Calculated properties

PBEsol on HSE06 geometries predicts that interstitial Fe next to interstitial H in diamond cubic Si (Fd-3m) (charge +2, spin 3/2, about Cs symmetry, nucleus: Si with 4 Si at 2.35 to 2.41 Å and 1 Fe at 2.77 Å, 2.77 Å from the atom with the most spin, mean of 2 alike) (remark: the isotropic part lacks core polarization) has a ²⁹Si isotropic hyperfine coupling constant of -3.44 MHz and an axial component b of the ²⁹Si hyperfine tensor (A∥ = a + 2b) of -0.73 MHz.

hybrid DFT (HSE06) gives a Ge atom occupying a N lattice site (GeN) in beta-silicon nitride (charge 0, spin 1/2, on the N site with 3 Si at a mean 1.73 Å, about C3h symmetry, nucleus: Si with 4 N at 1.74 to 1.76 Å, 3.37 Å from the atom with the most spin, mean of 6 alike) (remark: this charge is never the stable one; the isotropic part lacks core polarization) a ²⁹Si isotropic hyperfine coupling constant of 2.43 MHz and an axial component b of the ²⁹Si hyperfine tensor (A∥ = a + 2b) of -0.27 MHz.